Calculations on AgBiIn$_{4}$S$_{8}$ (R3m, No. 160) with r²SCAN yield an EFG V$_{zz}$ (Ag) of -2.57 ×10²¹ V/m², a η of the EFG at Ag of 0.00, an EFG V$_{zz}$ (Bi) of -9.03 ×10²¹ V/m², a η of the EFG at Bi of 0.00, an abs(C$_{Q}$) for Bi of 92.1 MHz and a position of the highest-frequency peak in the bismuth NQR spectrum of 15.4 MHz.

With r²SCAN, we obtain for RbEu(SeO$_{4}$)$_{2}$ (C2/m, No. 12) a magnetization of 0.31 T.